{"compound": "the reaction NbI2* + H* → NbI* + HI* on Si-terminated NbSi2(10-12)", "method": "rev-vdW-DF2", "remark": "this method missed its lab check; the surface itself rearranges; a lower path, on which other bonds change too, may exist", "barrier height from the separately adsorbed reactants [eV]": 2.51}
{"compound": "boron-doped TiO2 anatase (2 B in place of titanium and 1 vacant oxygen site in 8 formula units)", "system": "relaxed to zero stress, lowest-energy configuration sampled, SG P1, axes as in ideal anatase, a ≤ b", "method": "PBEsol", "remark": "the same calculation in r2SCAN+rVV10 missed its lab check; the anatase cell is probably only metastable; the cell is polar, so this may be a frozen ferroelectric's response", "soft-mode frequency along the a axis [cm-1]": 104, "frequency of the soft mode polarized along b [cm-1]": 240, "polar soft-mode frequency ωSM along c [cm-1]": 431, "fraction of the a-axis ionic permittivity due to the soft mode": 0.25, "fractional soft-mode contribution to ε_ion along b": 0.10, "relative weight of the soft mode in the phonon part of the permittivity (E ∥ c)": 0.17}
{"compound": "amorphous InGaZnO4 of low density (5.24 g/cm³)", "system": "O atom (bonded to 1 Ga and 2 Zn; 2.81 Å from the defect) at an O vacancy holding one H (charge +1; as H on metal; the missing O was bonded to 2 Ga and 1 Zn; nearest metals Ga at 1.9 Å, Zn at 2.7 Å, Ga at 3.1 Å, Zn at 3.2 Å and Ga at 3.3 Å)", "method": "LAK on r2SCAN geometries", "remark": "such values missed their lab check; a learned potential made the glass", "C_Q (e²qQ/h) of ¹⁷O [MHz]": 4.43}
{"compound": "gas-phase reaction TaF4(OiPr) → TaF4(OH) + propene", "method": "ωB97M(2)//PBE0-D3(BJ)", "remark": "not checked against measurements", "one-step activation enthalpy at 298 K [kJ/mol]": 175.3}
{"compound": "quartz (silica)", "space_group": "P3221", "system": "H at an interstitial site, net magnetization 1 μB (q = 0), 0 μB (q = -1)", "method": "DD-r2SCAN", "remark": "one charge is never the lowest (negative U)", "total mass-weighted distortion ΔQ (0/-1) [amu^½ Å]": 4.58, "ΔR_max between charge states 0 and -1 [Å]": 0.60}
{"compound": "dissociation of Ni(CO)3(PF3)⁺ into Ni(CO)2(PF3) and CO⁺ in the gas phase", "method": "ωB97M-V//ωB97X-D3(BJ)", "remark": "not checked against measurements; the double hybrid and the other functionals disagree", "dissociation energy D_0 [eV]": 7.41}
{"compound": "HF + SiH(OH)(SiH3)(OSiH3) reaction yielding SiF(OH)(SiH3)(OSiH3) + H2 in water", "system": "undissociated solutes at 1 mol L⁻¹ in pure water, no explicit solvent molecules", "method": "DLPNO-CCSD(T)/CBS//B3LYP-D4 plus ωB97M-V/SMD solvation", "remark": "checked against only a few measurements; the continuum hydrates HF too weakly", "reaction free energy at 25 °C [kJ/mol]": -125.9}
{"compound": "gaseous dmp⁻", "system": "singlet, anion of: 3-dimethylaminopropyl radical", "method": "ωB97X-D3(BJ)", "Hirshfeld q_min(CH2) [e]": -0.66, "maximum Hirshfeld group charge q_max(CH2) [e]": -0.02, "Hirshfeld charge on N [e]": -0.20, "Hirshfeld partial charge of each CH3 moiety [e]": 0.01}